Simulation summary

An In atom (bonded to 5 O; 3.56 Å from the defect) at interstitial H (charge -1; as H on metal; nearest metals Ga at 1.6 Å, Zn at 2.4 Å, Ga at 3.3 Å, Zn at 3.4 Å and Zn at 3.5 Å) in InGaZnO$_{4}$ (amorphous, low density, 4.75 g/cm³) was studied in DFT-r2SCAN (remark: not checked against measurements; a learned potential made the glass; usually not the lowest form at this charge; without the cell's charged background, about 0.2 eV higher per unit of positive charge; with the core hole its sign may differ), where its initial-state chemical shift of the In 1s binding energy from its mean in the defect-free film equals -0.16 eV and its initial-state contribution to the In 1s binding energy shift, referenced to the same atom with no defect present equals -0.07 eV.
the Rh_2 cluster on α-cristobalite SiO$_{2}$(101) (2.4 OSiMe3/nm², 2.4 OH/nm²) (lowest form found, unreacted with the surface) was studied in rev-vdW-DF2 (remark: the same calculation in r2SCAN+rVV10 missed its lab check; may include a change of the surface itself; an atom lies within the surface; rests on an intact structure that is metastable against reacting with the surface; the flat form isn't level), where its E$_{f}$/atom, referenced to the bulk metal equals 3.57 eV and its mean adsorption energy per atom relative to free atoms (positive = exothermic) equals 2.55 eV.
Within transition-state theory on rev-vdW-DF2//r²SCAN+rVV10, the reaction [C6H6N]* + HfCp2Cl2 → Cl* + [C6H6N]Hf(C5H5)2Cl (HfCp2Cl2 = dichlorobis(cyclopentadienyl)hafnium) at a full inhibitor layer of aniline (bound by aniline → C6H6N* + ½ H2; 5.4 per nm²), less one molecule per cell, on clean Cu(111) surface (1.48 nm² cell, gas at 10 Pa) (remark: not checked against measurements; a surface atom is drawn up, over an unknown barrier; an inhibitor lifts off the surface, over an unknown barrier; an unconfirmed saddle; with estimated vibrations) is found to have an Arrhenius activation energy of the reaction from the adsorbed state at 250 °C of 2.19 eV, a log k (base 10, k in s⁻¹) for the surface reaction from the adsorbed state at 250 °C of -8.5, a log10 k$_{r}$ (reverse reaction, k$_{r}$ in s⁻¹) at 250 °C of 5.7 and a log10 of the reaction probability per surface collision at 250 °C of -21.5.
Within DD-PBE0 on r²SCAN+rVV10 geometries, a (111) superlattice of perovskite SrTiO3 and CaZrO3 (2 and 2 cation planes in turn, stress-free, space group R3) (remark: not checked against measurements) is found to have a calculated bandgap energy of 4.88 eV.
Within ωB97M-V with measured sublimation enthalpies and rev-vdW-DF2's formation energy of the solid, the reaction Ni(dmap)2(g) + 2 SiH4(g) → NiSi2(s) + CH3N(CH3)CH2C(CH3)O(g) + CH3NCH2(g) + 3/2 C2H2(g) + 11/2 H2(g) + H2O(g) (dmap: 1-dimethylamino-2-propoxide) (remark: this method missed its lab check) is found to have a ΔH$_{rxn}$(298 K) of 3.30 eV.
The reaction [CHO2]* + Ru(tmm)(CO)3 → [CHO2]Ru(tmm)(CO)2* + CO (Ru(tmm)(CO)3 = tricarbonyl(trimethylenemethane)ruthenium) at a full inhibitor layer of HCOOH (bound by HCOOH + NH2* → CHO2* + NH3; 4.3 per nm²) on a-Si$_{3}$N$_{4}$ with 4.3 NH$_{2}$/nm² and 4.3 NH/nm² (1.16 nm² cell) was studied in r²SCAN+rVV10 (remark: not checked against measurements; an unconfirmed saddle; its edge-sharing tetrahedra may be unusually reactive; one patch of a glass that a learned potential made; the slab has a lower form), where its TS energy relative to separated reactants equals 1.23 eV and its surface reaction barrier starting from the adsorbed state equals 1.86 eV.
The reaction O-H* + (O)2HfCl2* → (O)3HfCl* + HCl (later ligand exchange; following O-H* + HfCl4 → O-HfCl3* + HCl and then O-H* + O-HfCl3* → (O)2HfCl2* + HCl; the grafted Hf is bonded to three O of the surface; one surface proton has also moved) on hydroxylated m-HfO$_{2}$(001) (7.6 bridging OH nm⁻²) (1.06 nm² cell) was studied in ωB97M-V//r²SCAN+rVV10 (remark: r2SCAN+rVV10 missed its lab check on barriers; may be largely strain; the saddle may be that of another motion), where its barrier height equals 1.62 eV, its reverse reaction barrier measured from an intermediate equals 0.44 eV and its overall reaction barrier, maximum energy rise from any state to a subsequent state, including product desorption equals 1.92 eV.
RuI$_{2}$ on Ru(0001) was studied in rev-vdW-DF2, where its nearest-neighbor distance from adsorbate Ru to surface Ru equals 2.36 angstrom, its minimum bond length from adsorbed-species iodine to surface ruthenium equals 2.69 angstrom and its largest Ru-I bond length inside the adsorbate equals 2.76 angstrom.
Within r²SCAN+rVV10, a surface Co atom (bonded to H and 9 Co; level with the adsorbate-free surface's top heavy atom; one of 4 alike) beside reacted SiH2Cl2 (split into Cl2Si (on Co) and 2 × H (on Co)) on clean Co(0001) surface (coverage 1.19 per nm²) (remark: other products may be lower) is found to have a d_Co-H of 1.75 angstrom, a length of the shortest cobalt–cobalt bond of 2.40 angstrom and a largest bonded Co–Co distance of 2.48 angstrom.
Within scalar-relativistic r²SCAN, the Si + Ta system (two neutral atoms in free space) (lowest electronic state found, spin-unrestricted) is found to have a ⟨S²⟩(R = 2 Å) of 1.36 and a ⟨S²⟩(R = 2.2 Å) of 3.80.
A Si atom (bonded to 4 O at 1.58 to 1.80 Å; 5.6 Å from the defect's centre; 4.5 Å into the amorphous SiO2 from the interface) at an O vacancy with added H (charge +3; 0.4 Å into the amorphous InGaZnO4 from the interface) in a stack of bilayer model 2 of a-SiO$_{2}$ on top of a-InGaZnO$_{4}$ was studied in r²SCAN ΔSCF on HSE06 geometries (remark: atoms' shifts narrowly missed their lab check; one small model of the interface; includes a wider rearrangement of the stack; atoms move off their sites; the passivant doesn't stay bonded at the defect; the frozen core made Si's shifts 12% too large in test molecules), where its Si 2p core-level shift relative to the same atom in the defect-free structure equals 3.17 eV.
Within DFT-r2SCAN, the asymmetric 44.4° grain boundary (1 -11 5)/(-1 -1 1) (Σ21) in fcc Al is found to have a largest interstitial void radius (void center to nearest nucleus) of 2.23 angstrom.
Within r²SCAN-D4//ωB97X-D3(BJ), SiFCl$_{2}$⁺ formation from gas-phase SiHFCl$_{2}$ (e⁻ + SiHFCl$_{2}$ → SiFCl$_{2}$⁺ + H + 2e⁻) (remark: not checked against measurements) is found to have a thermochemical reaction threshold ΔE(0 K) of 12.07 eV.
Within DFT-HSE06, C on Si's site next to Zn on Si's site in diamond cubic Si (Fd-3m) (charge 0, spin 1, about C3v symmetry, nucleus: Si with 4 Si at 2.35 to 2.37 Å, 2.35 Å from the atom with the most spin, mean of 3 alike) (remark: the isotropic part lacks core polarization) is found to have an A$_{iso}$(²⁹Si) of 4.06 MHz and an A$_{dip}$(²⁹Si) (A∥ = A$_{iso}$ + 2A_dip) of -0.59 MHz.
The reaction HexSH → C6H13S* + H* (by S-H scission, on the surface's metal atoms; HexSH = hexanethiol) on bare (100) face of TiN (1.16 nm² cell) was studied in rev-vdW-DF2//r²SCAN+rVV10 (remark: r2SCAN+rVV10 missed its lab check on barriers; a structure isn't fully relaxed; crowded by its periodic images), where its surface reaction barrier starting from the adsorbed state equals 0.62 eV and its TS energy relative to separated reactants equals -0.50 eV.
polar orthorhombic (Pca21) ZrO2 with Sr on 6.25% of the cation sites and compensating vacancies on 3.12% of the O sites, with the dopants filling adjacent cation planes in turn, normal to the polar phase's b axis (stress-free, Zr30Sr2O62 cell, lowest unconstrained path found for polarization reversal in 32 formula units) was studied in DFT (LDA) (remark: not checked against measurements), where its polarization switching barrier equals 49.6 meV per formula unit.